Calculated properties

RuNb5 (P4/mmm, No. 123)
functional: r2SCAN
calculated band gap: 0.00 eV

Pd4Ru3FeSc8 (I4/mmm, No. 139)
functional: r2SCAN
volume: 16.9 Å³ per atom

GeCu2O4 (C2/c, No. 15), Pb substituting for Ge (Pb_Ge), 1 in 4
functional: r²SCAN+rVV10
net spin moment of the cell: 0.000 μB
largest spin moment on one atom: 0.680 μB

In3VMg2S8 (R-3m, No. 166), neutral vanadium self-interstitial, 28-atom cell, from the pure elements
functional: PBEsol
remark: doubtful
formation energy: 0.45 eV

In3RhCa2 (R-3m, No. 166), Zr substituting for Ca (Zr_Ca), 1 in 8
functional: r2SCAN
remark: doubtful
substitution energy: 0.86 eV

Eu2CN2Cl2 (100) (C2/m, No. 12), 4.7 Å film
functional: HSE12
magnetic moment: 2.00 μB per atom

chalcopyrite CdGeAs2
functional: r2SCAN
lattice constant a: 5.987 Å
lattice constant c: 11.27 Å
experimental value: a = 5.942 Å (chalcopyrite, X-ray diffraction)

CuRu6Ta5 (Immm, No. 71), neutral Ru vacancy (V_Ru) (14-fold site), 24-atom cell, from the pure elements
functional: HSE06
remark: doubtful: it includes the strain energy of another functional's geometry
formation energy: 1.69 eV

SnHgRbCs (Amm2, No. 38)
functional: SOGGA
calculated widest gap near the Fermi level: 0.242 eV
calculated gap between filled and empty levels: 0.242 eV

1T-PtTe2, Cl substituting for Te (Cl_Te), 1 in 18
functional: PBEsol
remark: doubtful: it relaxed to a cell whose proportions differ from the given one's by over 8%
density of states within about 0.4 eV of the Fermi level: 0.414 states/eV per atom

Sn2Mn3 (R-3m, No. 166)
functional: MACE-MPA-0 (machine-learned potential)
remark: not the ground state; without LO-TO splitting
highest zone-center phonon: 172 cm⁻¹

Sr5Ge3 (I4/mcm), As substituting for Ge (9-fold site), 1 in 12
functional: MACE-MPA-0 (machine-learned potential)
substitution energy: -0.95 eV

VZr6Sb2 (P31m, No. 157), Si substituting for Sb (Si_Sb), 1 in 6
functional: r²SCAN+rVV10
substitution energy: 0.32 eV

AlRh5 (P4/mmm, No. 123)
functional: PBEsol
formation energy: -0.28 eV per atom

Pb2SiGeO6 (Fm-3m)
functional: vdW-DF
volume: 11.8 Å³ per atom

IrNiAg5 (Cm)
functional: HISS
calculated band gap: 0.00 eV

Bi2Pd4Sr (I4/mcm, No. 140)
functional: r²SCAN+SOC
remark: doubtful: it includes the strain energy of another functional's geometry
formation energy: -0.45 eV per atom

InGaPSb (I212121), As substituting for P, 1 in 8
functional: SevenNet-l3i5+D3(BJ) (machine-learned potential)
substitution energy: 0.08 eV

CuKH2 (I-42d, No. 122)
functional: AM05
shear modulus (Hill average): 15.99 GPa
Young's modulus (Hill average): 41.19 GPa
elastic constant C11: 70.25 GPa
elastic constant C12: 6.09 GPa
elastic constant C13: 24.24 GPa
elastic constant C33: 42.99 GPa

Sr2CaBN3 (P4/mmm), (110) surface, 7.8 Å film
functional: HISS
ionization energy: 3.36 eV

RuOs3Ta12 (I4/mmm, No. 139)
functional: optB86b-vdW
volume: 16.9 Å³ per atom

WZrGe (Pnma, No. 62), neutral Ge vacancy (V_Ge), 24-atom cell, from the pure elements
functional: PBEsol
formation energy: 3.73 eV

HgMgSe2 (P1, No. 1)
functional: HSE06
lattice constant a: 4.063 Å
lattice constant b: 6.705 Å
lattice constant c: 8.153 Å

Ti3MoIr (Cmcm)
functional: PET-OMat-S (machine-learned potential)
formation energy: -0.53 eV per atom

Ga2Ti6C (P4/mmm, No. 123), Nb substituting for Ti (Nb_Ti) (12-fold site), 1 in 24
functional: PET-MAD-S 1.6 (machine-learned potential)
substitution energy: 0.13 eV

Co6HfZrTiSi6 (Fmm2)
functional: SevenNet-0 (machine-learned potential)
shear modulus (Hill average): 47.38 GPa
Young's modulus (Hill average): 130.4 GPa
highest zone-centre vibration of the computed cell: 498.2 cm⁻¹
energy of mixing from Co6HfZr2Si6 and Co6HfTi2Si6 in the Fmmm structure: 0.357 meV/atom
Poisson's ratio (Hill average): 0.376
longitudinal speed of sound in a polycrystal: 5.834 km/s

InCuLa (P31m, No. 157), Mg substituting for In (Mg_In), 1 in 9
functional: r²SCAN+SOC
density of states within about 0.4 eV of the Fermi level: 0.635 states/eV per atom

rock salt ScSe (Fm-3m, No. 225)
functional: rMS-RPBEl
density of states within about 0.4 eV of the Fermi level: 0.617 states/eV per atom

Bi2Sb2S3Te3, neutral Te vacancy (V_Te) (6-fold site) in a sheet, 20-atom cell
functional: r2SCAN
electron affinity: 4.64 eV

Co7Ti4Ge6 (Im-3m, No. 229), Bi substituting for Ge (Bi_Ge), 1 in 12
functional: PBEsol
density of states within about 0.4 eV of the Fermi level: 0.812 states/eV per atom

SnW2S4Se2 (P1, No. 1)
functional: r²SCAN+rVV10
lattice constant a: 3.330 Å
lattice constant b: 6.569 Å
lattice constant c: 9.100 Å

Zn7Se2Te5 (Cm), Sb substituting for Te (site 1 of 5), 1 in 15
functional: HSE06
calculated widest gap near the Fermi level: 1.217 eV
calculated gap between filled and empty levels: 0.000 eV